Calculated properties

Crystal & Symmetry & System & Method & Remark & Result \\
\hline
B5P3As2 & R3m & +1.5% uniaxial strain along [0001] & LDA & - & energy relative to the unstrained structure 3.241 meV per atom; applied uniaxial stress (σ > 0 for tension) 5.683 GPa \\
NaGeN & P6$_{3}$mc & - & GGA-PBE & - & crystallographic density D$_{x}$ 4.151 g/cc; mean nearest-neighbour (NN) spacing 2.176 angstrom; cell parameter a 3.104 angstrom; c lattice constant 10.51 angstrom; ⟨d$_{NN}$⟩ (Na site, 13-fold coordination) 2.980 angstrom \\
AlIn$_{2}$Sb$_{2}$As & Imm2 & - & GGA-PBEsol & - & E$_{form}$ -0.13 eV per atom \\
Ta-Co compound TaCo$_{2}$ & Fd-3m & - & WC & - & DOS near E$_{F}$ (about ±0.2 eV) 1.544 states/eV per atom \\
Y-Ga compound YGa$_{3}$ & Pm-3m & constrained to the ScGa$_{3}$ lattice & r²SCAN & doubtful & average electron speed at the Fermi level 7.269 10⁵ m/s \\
gold gallium antimonide (Au$_{6}$GaSb) & Pmm2 & - & LDA & doubtful: it includes the strain energy of another functional's geometry & E$_{form}$ -0.01 eV per atom \\
Cu3Sn & Pmmn & - & GGA-PBE & - & DOS near E$_{F}$ (about ±0.2 eV) 0.274 states/eV per atom \\
ordered W$_{0.5}$Mo$_{0.5}$N & P3m1 & - & r²SCAN & - & volume per atom 11.7 Å³ per atom \\
scandium copper indium oxide (ScCu$_{2}$InO$_{4}$) & P-3m1 & -1% axial strain in the [1-100] direction & GGA-PBE & - & mean transverse normal strain 0.237 % \\
SiGe5N8 & Pm & +0.5% biaxial strain in the (001) plane & LDA & - & energy relative to the unstrained structure 0.547 meV per atom; average in-plane stress (σ$_{xx}$ + σ$_{yy}$)/2 (tensile > 0) 1.870 GPa \\
VWSi4 & C2/m & - & GGA-PBEsol & - & DOS near E$_{F}$ (about ±0.2 eV) 0.334 states/eV per atom \\
ZrLuNO$_{2}$ & Pmma & - & HSE06@PBE & - & computed bandgap energy 1.96 eV \\
hafnium tungsten oxide (Hf$_{3}$WO$_{8}$) & P-4m2 & - & r²SCAN & - & crystallographic density D$_{x}$ 10.98 g/cc; mean nearest-neighbour (NN) spacing 2.056 angstrom; cell parameter a 3.556 angstrom; c lattice constant 10.13 angstrom; ⟨d$_{NN}$⟩ (W site, 4-fold coordination) 2.036 angstrom \\
Ga$_{2}$Au$_{2}$S$_{3}$Se & Pm & - & GGA-PBE & - & ⟨d$_{NN}$⟩ (Au site, 4-fold coordination) 2.651 angstrom \\
strontium zirconium tin oxide (Sr$_{2}$ZrSnO$_{6}$) & I4/m & (001) in-plane biaxial strain of +2.25% & LDA (VWN) & - & computed minimum vertical band gap 3.833 eV \\
thallium indium antimonide (TlIn$_{3}$Sb$_{4}$) & P3m1 & - & SevenNet-0 (machine-learned potential) & - & B$_{0}$ 36 GPa \\
KO$_{3}$Cl & Pnma & +2.25% [001]/[100] shear strain & GGA-PBE & - & energy relative to the unstrained structure 0.182 meV per atom; shear component of the stress tensor 0.142 GPa \\
Zr9Fe2Sb4 & P4/mbm & - & GGA-PBE & - & computed lowest unoccupied minus highest occupied band energy on the Brillouin-zone sampling grid (can exceed the band gap, 0 if smaller than 0.1 eV) 0.00 eV \\
PdPt$_{3}$Ge$_{2}$Si$_{2}$ & Pm & (010) in-plane biaxial strain of +0.75% & r²SCAN & - & DOS near E$_{F}$ (about ±0.2 eV) 0.252 states/eV per atom; energy relative to the unstrained structure 1.227 meV per atom; average in-plane stress (σ$_{xx}$ + σ$_{yy}$)/2 (tensile > 0) 1.684 GPa \\
magnesium mercury nitride (MgHg$_{2}$N$_{2}$) & P-3m1 & - & GGA-PBE & - & crystallographic density D$_{x}$ 10.26 g/cc; mean nearest-neighbour (NN) spacing 2.323 angstrom; cell parameter a 3.434 angstrom; c lattice constant 7.191 angstrom; ⟨d$_{NN}$⟩ (Hg site, 3-fold coordination) 2.384 angstrom \\
Li2FeO3 & Cmc21 & -2% biaxial strain in the (100) plane & GGA-PBEsol & doubtful: the cells may differ in a second way, such as a distortion that only some of them made, so their differences needn't come from the stated change & volume per atom 10.6 Å³ per atom \\
zirconium vanadium carbide (ZrVC$_{2}$) & C2/m & under uniaxial strain of +1.6% in the [100] direction, other dimensions fixed & r²SCAN & - & DOS near E$_{F}$ (about ±0.2 eV) 0.444 states/eV per atom; energy relative to the unstrained structure 4.036 meV per atom; applied uniaxial stress (σ > 0 for tension) 7.306 GPa \\
Ga2Sb2SeTe5 & Cm & on the lattice of In2Sb2SeTe5 & LDA & doubtful: the gap is so narrow that the bands may be crossed or inverted & computed bandgap energy 0.08 eV \\
AuBr & P42/ncm & - & GLLB-SC & - & CBM effective mass 0.68 m_e \\